* a-In-Zn-O (cation ratio In:Zn = 1:5), O atom (bonded to 2 In and 2 Zn; 3.66 Å from the defect) at interstitial H (charge -1; as a hydroxyl; nearest metals Zn at 2.3 Å, Zn at 2.3 Å, Zn at 2.6 Å, In at 2.6 Å and In at 2.6 Å): r²SCAN (remark: not checked against measurements; a learned potential made the glass; metals trap two of the electrons, and in HSE06 such forms are almost never as stable as charge +1; without the cell's charged background, about 0.2 eV higher per unit of positive charge; with the core hole its sign may differ) O 1s BE shift (initial state only) vs. mean O BE of the defect-free film -0.24 eV, O 1s binding energy shift in the initial-state approximation, relative to the same atom without the defect 0.09 eV
* reaction Ru(EtCp)(dmpd)* → Ru(CH3C(CH)CHC(CH2)CH3)(EtCp)* + H* on Ru(10-15) precovered with 1.2 (EtCp) per nm², 1.69 nm² cell, dmpd: 2,4-dimethylpentadienyl: harmonic transition-state theory on r²SCAN+rVV10//rev-vdW-DF2 (remark: the same calculation in rev-vdW-DF2 missed its lab check on clean surfaces' barriers; may be too fast, as any rise to the separated fragments isn't counted) log10 of the forward rate constant in s⁻¹ at 200 °C 9.5, log10 of the forward rate constant in s⁻¹ at 300 °C 10.1, log10 of the forward rate constant in s⁻¹ at 400 °C 10.5, log10 of the unblocked reaction probability per gas-surface encounter at 300 °C (no blocking by the layer) 0.0
* diffusion of the pair of substitutional Cu and a vacancy on Si sites in bulk fluorite CoSi2: GGA-PBEsol (remark: not checked against measurements) migration activation energy 1.63 eV
* homogeneous gas-phase protolytic reaction between WO(CH<sub>3</sub>O)Cl<sub>3</sub> and CH<sub>3</sub>OH producing WO(CH<sub>3</sub>O)<sub>2</sub>Cl<sub>2</sub> and HCl: ωB97M-V//ωB97X-D3(BJ) (remark: this method missed its lab check on transition metals' reaction enthalpies) molar reaction enthalpy Δ<sub>r</sub>H at T = 298 K -29.2 kJ/mol, Gibbs free energy change for the reaction at 100 °C and 1 bar -17.7 kJ/mol, Gibbs free energy change for the reaction at 200 °C and 1 bar -14.6 kJ/mol, Gibbs free energy change for the reaction at 300 °C and 1 bar -11.6 kJ/mol, Gibbs free energy change for the reaction at 400 °C and 1 bar -8.8 kJ/mol